Computed values

Crystal & Space group & Theory & Result \\
\hline
cubic perovskite PbVO3 & - & hybrid DFT (HSE06) & size of the largest magnetic moment inside any vanadium atomic sphere 0.82 μB \\
SrRh2P2 & P3221 & hybrid DFT (HSE06) & calculated minimum vertical gap between the valence and conduction bands 0.60 eV; calculated band gap with SOC 0.41 eV; calculated direct band gap with SOC 0.56 eV \\
RbHgGeSe3 & C2/m & r2SCAN+rVV10 & energy above the ground-state hull 42 meV/atom; cohesion energy 2.90 eV per atom; density 5.50 g/cm3; E_form (SOC) -0.618 eV per atom \\
YSc2Pt9 & P4/mmm & DFT (r2SCAN) & Fermi-level DOS projected onto Y 4d orbitals (per eV per Y atom) 0.26; Fermi-level DOS projected onto Sc 3d orbitals (per eV per Sc atom) 0.26; Fermi-level DOS projected onto Pt 5d orbitals (per eV per Pt atom) 0.77 \\
Mg3TeO6 & R-3 & DFT (r2SCAN) & electron density-of-states effective mass 0.45 m₀; effective density of states at the conduction band edge at 300 K 7.5e+18 cm⁻³; energy separation between the two lowest conduction bands 1.52 eV; valence-band hole effective mass 6.5 m₀; mdh* 13 m₀; effective DOS Nv (T = 300 K) 1.1e+21 cm⁻³ \\
La3IrC4 & C2/m & DFT (r2SCAN) & Fermi-level DOS projected onto La 5d orbitals (per eV per La atom) 0.32; Fermi-level DOS projected onto La 4f orbitals (per eV per La atom) 0.047; Fermi-level DOS projected onto Ir 5d orbitals (per eV per Ir atom) 0.084; Fermi-level DOS projected onto C 2p orbitals (per eV per C atom) 0.065 \\
thallium acetylacetonate & Iba2 & r2SCAN+rVV10 & hole effective mass along c 6.1 m₀; effective mass of holes in the a direction 7.4 m₀; mh* (∥ b) 30 m₀ \\
BaMgIn2Ga2 & P-3m1 & DFT (r2SCAN) & Bader volume averaged over Ba sites 29.9 Å^3; Bader volume averaged over Mg sites 8.5 Å^3; Bader volume averaged over In sites 31.3 Å^3; Bader volume averaged over Ga sites 27.9 Å^3 \\